Simulation summary

When ordered Ga0.8Al0.2P [No. 82] is calculated with DFT-PBEsol, the zero-frequency electronic refractive index (directional average) is 3.179 and the refractive index difference n_e − n_o is -0.002.